Calculated properties

## CsSnH [Ama2, #40]
DFT-PBEsol results
V/N: 32.5 Å³/atom

## LaPtZnAl$_2$ [I4mm, #107]
DFT-PBEsol results
in-plane ρλ product: 11.12 10⁻¹⁶ Ω m²
(ρλ)_c: 21.29 10⁻¹⁶ Ω m²
Hill-averaged Poisson ratio: 0.324
polycrystalline longitudinal sound velocity: 4.405 km s⁻¹
polycrystalline shear wave velocity: 2.249 km s⁻¹
elastic Debye temperature θ$_D$: 279.1 K

## CsNdS2 [R-3m]
DFT-PBEsol results
net spin moment: 0.75 μB/atom

## Ba$_2$Cd$_3$Ge [R$\bar{3}$m, #166]
PET-MAD-S 1.6 (machine-learned potential) results
heat of formation: -0.38 eV per atom